[r2SCAN] FePt4 (space group I4/m): density of states within about 0.4 eV of the Fermi energy = 0.950 states/eV per atom, degree of spin polarisation around EF = -30.10 %, GH = 76.79 GPa, isotropic Young's modulus in the Voigt–Reuss–Hill (VRH) scheme = 208.7 GPa, C11 = 339.2 GPa, C12 = 193.2 GPa
[PBEsol] Ca2Cu4PtGe3 (space group P-4m2): density of states within about 0.4 eV of the Fermi energy = 0.394 states/eV per atom
[BEEF-vdW] Heusler Co2FeGa (remark: doubtful: the average over energy may be far from the value at the Fermi level itself, and can even change the other way): density of states within about 0.4 eV of the Fermi energy = 0.420 states/eV per atom, degree of spin polarisation around EF = -1.75 %
[PBEsol] Cr2NbPd9 (space group P4/mmm): density of states within about 0.4 eV of the Fermi energy = 0.824 states/eV per atom, degree of spin polarisation around EF = 57.49 %, largest local magnetic moment (spin contribution) = 2.989 μB
[PBEsol] α-B3EuO6, neutral boron vacancy defect (4-fold site), 40-atom simulation cell: density of states within about 0.4 eV of the Fermi energy = 0.778 states/eV per atom, degree of spin polarisation around EF = 91.96 %, M_tot per cell = 21 μB, largest local magnetic moment (spin contribution) = 6.080 μB
[HSE06] Ga3Rh2Ru (space group P-3m1): density of states within about 0.4 eV of the Fermi energy = 0.169 states/eV per atom
[HSE06] CrCuInS4 (space group Imma): density of states within about 0.4 eV of the Fermi energy = 0.291 states/eV per atom, degree of spin polarisation around EF = 60.71 %, largest local magnetic moment (spin contribution) = 2.874 μB
[rVV10] Ta3MoS6Se2 (space group Imm2), Bi substituting for Ta (next to 4 S and 2 Se), 1 in 6 (remark: doubtful: the cells may differ in a second way, such as a distortion that only some of them made, so their differences needn't come from the stated change): density of states within about 0.4 eV of the Fermi energy = 0.536 states/eV per atom
[HSE12s] ordered Hf0.2Zr0.4Ti0.4N (space group I4mm), neutral titanium on the zirconium site (site 2 of 2), 50-atom simulation cell: density of states within about 0.4 eV of the Fermi energy = 0.341 states/eV per atom
[PBEsol] Co2MnSi (space group P4/mmm), substitutional aluminum impurity at the silicon site, sublattice concentration 1/8: density of states within about 0.4 eV of the Fermi energy = 0.421 states/eV per atom, degree of spin polarisation around EF = 60.80 %, M_tot per cell = 39.01 μB, largest local magnetic moment (spin contribution) = 2.905 μB
[r2SCAN] GeNi2Sr (space group P63/mmc), neutral nickel on the germanium site, 32-atom simulation cell: density of states within about 0.4 eV of the Fermi energy = 0.612 states/eV per atom
[r2SCAN+SOC] S4Sn3Te4Ti (space group C2/m): density of states within about 0.4 eV of the Fermi energy = 0.332 states/eV per atom
[PBEsol] Ba2NRuZn (space group P4/mmm), substitutional fluorine impurity at the nitrogen site, sublattice concentration 1/6: density of states within about 0.4 eV of the Fermi energy = 0.535 states/eV per atom
[mTASK] SbTaTi2 (space group P42/mmc): density of states within about 0.4 eV of the Fermi energy = 1.105 states/eV per atom
[LDA] Au3BiIn4Sn (space group P3m1): density of states within about 0.4 eV of the Fermi energy = 0.376 states/eV per atom
[PBEsol] Mg2NiSi (space group P63/mmc), (10-10) facet, film 7.1 angstroms in thickness: density of states within about 0.4 eV of the Fermi energy = 0.460 states/eV per atom
[AM05] Ba3La3MgSe8 (space group R-3m), neutral selenium vacancy defect (5-fold site), 30-atom simulation cell: density of states within about 0.4 eV of the Fermi energy = 0.401 states/eV per atom
[PBEsol] NiPtTiZn (space group I-4m2), substitutional tantalum impurity at the titanium site, sublattice concentration 1/8: density of states within about 0.4 eV of the Fermi energy = 0.721 states/eV per atom
[rVV10] TaSe3 (space group P21/m), Fe substituting for Ta (site 2 of 2), 1 in 8: density of states within about 0.4 eV of the Fermi energy = 0.312 states/eV per atom, degree of spin polarisation around EF = 2.43 %, M_tot per cell = 3.088 μB, largest local magnetic moment (spin contribution) = 2.850 μB
[PBEsol] ordered TiNbGe3.5Si0.5 (space group C2), neutral germanium on the niobium site (next to 9 Ge and 1 Si), 24-atom simulation cell: density of states within about 0.4 eV of the Fermi energy = 0.373 states/eV per atom
[v2-sregTM] Pd2Zr (space group I4/mmm), neutral interstitial carbon, 27-atom simulation cell: density of states within about 0.4 eV of the Fermi energy = 0.504 states/eV per atom
[PBEsol] Ti2GaN (space group P63/mmc), Ni substituting for Ga, 1 in 8: density of states within about 0.4 eV of the Fermi energy = 0.448 states/eV per atom
[r2SCAN] AlAs6In5 (space group P-1), neutral indium vacancy defect (site 3 of 3), 36-atom simulation cell: density of states within about 0.4 eV of the Fermi energy = 0.414 states/eV per atom
[r2SCAN] Bi4CoNi3Zr4 (space group P-43m): density of states within about 0.4 eV of the Fermi energy = 0.599 states/eV per atom, GH = 55.32 GPa, isotropic Young's modulus in the Voigt–Reuss–Hill (VRH) scheme = 143.6 GPa, Hill-averaged Poisson ratio = 0.298, longitudinal acoustic velocity (polycrystalline average) = 4.411 km/s, S-wave velocity of the polycrystalline material = 2.367 km/s